Computed values

With r2SCAN+rVV10, we obtain for the reaction PH3(g) → PH2* + H* (dissociative adsorption; PH2 goes to the Ga atom and H to the As atom) at a threefold atom at the trench's edge and the dimer atom that it bears (bare Ga and bare As) on clean GaAs(001)-β2(2×4) (periodic surface cell, 2.55 nm²) a P-Ga bond length of the newly formed bond in the product of 2.33 Å and a H-As bond length of the newly formed bond in the product of 1.51 Å.